W7Cu in C2/m, No. 12, keeping the W7Ag lattice by DFT-LDA => density of electronic states g(E) within roughly 0.2 eV on either side of the Fermi level 0.512 states/eV per atom
RbAsS2 in Cc, No. 9, -1% isotropic strain within the (010) plane by HSE06 hybrid DFT => calculated minimum direct band gap 2.848 eV
fergusonite lutetium niobate, +1% isotropic strain within the (001) plane by PBEsol0+SOC => calculated bandgap 6.01 eV
Hg2Mg4SeTe5 in P3m1, No. 156, under uniaxial strain of +1.6% in the [11-20] direction by PET-OMat-S (machine-learned potential) => min. optical phonon freq. at Γ (imag. as negative) 15.80 cm^-1
EuPdGe3 in I4mm by r2SCAN meta-GGA => largest atomic spin magnetic moment 6.841 Bohr magnetons
HfO2 in P42/nmc, +2.4% biaxial strain in the (100) plane by DFT (PBEsol) => min. optical phonon freq. at Γ (imag. as negative) -95.37 cm^-1, direction-averaged optical dielectric constant 5.124, long-wavelength refractive index n∞ averaged over polarisation directions 2.264; vs measured: unstrained HfO2 (phase not stated): electronic permittivity 4 (refractive index squared), refractive index 1.95 (infrared)
Y2LuAlO6 in R-3, No. 148 by PET-OMat-S (machine-learned potential) => c44 54.60 GPa, isotropic Poisson ratio (VRH) 0.271, longitudinal acoustic velocity (polycrystalline average) 6.009 km s⁻¹, speed of sound (shear waves, polycrystal) 3.368 km s⁻¹, θD from the mean sound velocity 483.4 K
MoSTe in R3m, No. 160, +1% isotropic strain within the (0001) plane by evGW0@r²SCAN => calculated bandgap 0.85 eV
InAl2 in I4/mmm, No. 139 by HSE06 hybrid DFT (remark: doubtful) => mean Fermi speed 12.56 10⁵ m/s
Ta4CuGa in I422 by DFT-LDA => density of electronic states g(E) within roughly 0.2 eV on either side of the Fermi level 0.689 states/eV per atom
NaAgPtCl6 in P312, No. 149 by SevenNet-0 (machine-learned potential) => min. optical phonon freq. at Γ (imag. as negative) 38.35 cm^-1
Sc3AlN4 in R-3m by DFT (PBEsol) (remark: without LO-TO splitting) => top zone-centre optical mode 697 cm^-1
YAgAl in P-62m, No. 189 by HSE03+SOC => density of electronic states g(E) within roughly 0.2 eV on either side of the Fermi level 0.508 states/eV per atom
AuPd4In in P3m1, No. 156, keeping the AuAg4In lattice by DFT (PBEsol) => resistivity ρ at 300 K 27.7 micro-ohm cm
AgGaSTe in I2_12_12_1, No. 24 by DFT (PBEsol) => volume per atom 25.0 Å³ per atom
Zr2NbCo2 in Immm, No. 71, under biaxial strain of +3.6% in the (001) plane, other dimensions fixed by r2SCAN meta-GGA (remark: without LO-TO splitting) => top zone-centre optical mode 208 cm^-1